Computed values

Q: What does r2SCAN give for the Lu_Eu defect in Au₅Eu in P6/mmm, no. 191 (1 of 6 replaced) (remark: doubtful: it includes the strain energy of another functional's geometry)?
A: The substitution energy E_sub is 0.92 eV.

Task: estimate the vdW-DF3-opt1 result for the Re_Mo defect in Ge₄MoNb in C2/m, no. 12 (1 of 6 replaced) (remark: doubtful: it includes the strain energy of another functional's geometry).
Answer: substitution energy E_sub 0.60 eV

Q: What does SevenNet-0 (machine-learned potential) give for O substituting for N (site 6 of 8) in Zn3Al2Si3N8 in Pm (1 in 16)?
A: The substitution energy E_sub is -1.73 eV.

Task: estimate the PBEsol result for the Cu_Zn defect (site 1 of 2) in ordered Cd₀.₇₅Zn₀.₂₅S in P3m1, no. 156 (1 of 6 replaced).
Answer: substitution energy E_sub 1.85 eV

Q: What does r2SCAN+SOC give for the Si_Ga defect in Ga₂MgZr in P4/mmm, no. 123 (1 of 16 replaced)?
A: The substitution energy E_sub is 0.51 eV.

Task: estimate the MACE-MPA-0 (machine-learned potential) result for the As_Te defect (site 2 of 3) in ordered Hg₀.₆Zn₀.₄Te in F222, no. 22 (1 of 15 replaced).
Answer: substitution energy E_sub 0.71 eV

Task: estimate the MACE-MPA-0 (machine-learned potential) result for the Se_Cl defect in AuBa₂ClO₂ in R3̄m, no. 166 (1 of 7 replaced).
Answer: substitution energy E_sub 1.89 eV

Task: estimate the optB88-vdW result for the As_N defect (next to 2 Ga and 4 Sc) in GaInN₄Sc₂ in Pmmm, no. 47 (1 of 16 replaced) (remark: doubtful: it includes the strain energy of another functional's geometry).
Answer: substitution energy E_sub 4.50 eV

Q: What does PET-OMAD-S (machine-learned potential) give for the In_Pb defect (9-fold site) in FPb₃Sr₅ in Fmmm, no. 69 (1 of 12 replaced)?
A: The substitution energy E_sub is 0.49 eV.

Q: What does TM give for the In_Pd defect in PdTi in P4/mmm, no. 123 (1 of 16 replaced) (remark: doubtful: it includes the strain energy of another functional's geometry)?
A: The substitution energy E_sub is 0.71 eV.

Task: estimate the PBEsol result for the Zr_Ca defect (6-fold site) in Ca₃Zn in Cmcm, no. 63 (1 of 18 replaced) (remark: doubtful).
Answer: substitution energy E_sub 1.11 eV

Q: What does r2SCAN give for C substituting for P (site 1 of 2) in La4SbP2Se in P2/m (1 in 8)?
A: The substitution energy E_sub is 3.99 eV.

Task: estimate the PBEsol result for the Ga_Hg defect in ordered Cd₀.₇₅Hg₀.₂₅S in P4̄3m, no. 215 (1 of 4 replaced) (remark: doubtful).
Answer: substitution energy E_sub -0.50 eV

Q: What does PBEsol give for the Sc_Ba defect in Ba₂LaO₆Ru in P1̄, no. 2 (1 of 6 replaced) (remark: not the ground state)?
A: The substitution energy E_sub is -0.01 eV.

Task: estimate the r2SCAN+SOC result for the Hf_Sc defect (site 1 of 3) in AlIn₃N₇Sc₃ in R3m, no. 160 (1 of 9 replaced).
Answer: substitution energy E_sub 0.44 eV

Q: What does PBEsol give for the Pd_Ni defect (site 1 of 5) in GaNi₁₄Ta in P4/mmm, no. 123 (1 of 28 replaced)?
A: The substitution energy E_sub is 0.16 eV.